Simulation summary

potassium trifluorochromate(II) (C2/m) | DFT (PBE) | net magnetic moment μ 0.00 μB/atom